DFT results

formula; space group; system; functional; remark; E_b(solute–vacancy), with E_b > 0 for attraction [eV]
Al3Sc; Pm-3m; vacancy-assisted rhenium migration, on Al's site, paired with a vacancy of Al; optB86b-vdW on r2SCAN geometries; not checked against measurements; 0.11
Ru2Al3; I4/mmm; Sn migration by the vacancy mechanism, starting from Sn on Ru's site and a vacancy of Ru, whose lowest pair has Sn moved to Al's site; RPBE on r2SCAN geometries; "not checked against measurements; the host rearranges differently round the pair and the lone vacancy"; 0.55
N3Nb4; I4/mmm; vacancy-assisted gallium migration, on Nb's site, paired with a vacancy of Nb; optB86b-vdW on r2SCAN geometries; not checked against measurements; 0.39
Al2Cu; I4/mcm; vacancy-assisted calcium migration, on Al's site, paired with a vacancy of Al; PBEsol on r2SCAN geometries; not checked against measurements; 1.48